First-principles data

BrFSn in Pnma, orthorhombic by an optimally tuned hybrid (PBE-based) → tuned share of exact exchange at short range 39.8 %, spread of the Wannier function that it's tuned on 1.88 Å²
CZr₃ in P6₃/mmc, hexagonal by PBEsol → phonon-limited resistivity at 300 K along the best direction 32.39 μΩ cm, ratio of the highest to the lowest resistivity by direction 1.49, phonon-limited resistivity at 77 K by Ziman's formula 6.47 μΩ cm, rise of the phonon-limited resistivity with temperature at 300 K 0.37 % per K, Drude lifetime of the electrons at 300 K 14.6 fs, plasma energy in PBEsol 3.03 eV